According to rev-vdW-DF2, CH<sub>3</sub>CH(CH)N(ads) → CH<sub>3</sub>C(CH)N(ads) + H(ads) on CoSi<sub>2</sub>(110) with mixed Co/Si termination (remark: this method missed its lab check) has a barrier height from the adsorbed reactant to the transition state of 0.70 eV. According to r2SCAN+rVV10//rev-vdW-DF2, the reaction Rh(EtCp)(chd)* → Rh(chd)* + (EtCp)* on Rh(111) precovered with 7.6 CO per nm² (1.57 nm² cell, chd: 1,3-cyclohexadiene) (remark: the same calculation in rev-vdW-DF2 missed its lab check on clean surfaces' barriers; a lower path may have been missed; DFT didn't follow the whole path; the slab's lower magnetic state isn't used) has a barrier height from the adsorbed reactant to the transition state of 0.27 eV. At the r2SCAN+rVV10//rev-vdW-DF2 level, the formation of COOH* and H* from HCOOH* on the Mo(321) slab with Cp preadsorbed at a surface density of 2.4 nm⁻² (simulation cell of 1.67 nm² in the surface plane) (remark: the same calculation in rev-vdW-DF2 missed its lab check on clean surfaces' barriers; the layer has a lower arrangement that the search missed; the barrier may be far too high, as the path may not begin at the reactant's lowest pose) shows a barrier height from the adsorbed reactant to the transition state of 0.67 eV and an activation energy of the reverse reaction from the separately adsorbed products of 1.03 eV. According to rev-vdW-DF2, the reaction Ru(Cp)* → Ru(cyclo[CCHCHCHCH])* + H* on Al/Ru-terminated RuAl(110) (remark: this method missed its lab check) has a barrier height from the adsorbed reactant to the transition state of 1.02 eV.